{"formula": "intermetallic HfNiAl", "sg": "P-62m, No. 189", "xc": "r2SCAN meta-GGA", "remark": "metallic, and in good metals electrons carry most of the heat", "bulk-to-shear modulus ratio": 1.87, "longitudinal sound velocity vL [km/s]": 5.34, "speed of sound (transverse waves) [km/s]": 2.98, "mean sound speed [km/s]": 3.32, "θ_Debye [K]": 397, "glass limit of κ_lat [W/mK]": 1.0}
{"formula": "NiPt3", "sg": "R-3m", "xc": "r2SCAN meta-GGA", "formation energy [eV/atom]": -0.10}
{"formula": "gadolinium tantalum oxide GdTa4O12", "sg": "Pm, No. 6", "xc": "r2SCAN meta-GGA", "magnetic moment on the gadolinium atom [Bohr magnetons]": 6.87}
{"formula": "intermetallic Ti3VPt12", "sg": "P4/mmm, No. 123", "xc": "r2SCAN meta-GGA", "slope of ln(magnetic moment) vs. ln(volume)": 0.49, "bulk modulus B [GPa]": 254}